Simulation summary

With rev-vdW-DF2, we obtain for the band of the symmetric C-H stretch of CH3 bonded to O (3 modes per cell) at the reacting site before the step O-Hf(OMe)3* + H2O → O-Hf(OH)(OMe)2* + MeOH (earlier: Hf(OMe)4 monomer binds at O-H and loses OMe as MeOH) on Q³ α-cristobalite SiO2(101) surface (4.9 SiOH nm⁻²) (1.6 nm² surface cell) (remark: such values missed their lab check in r2SCAN+rVV10) a mean harmonic wavenumber weighted by IR intensity of 2906 1/cm.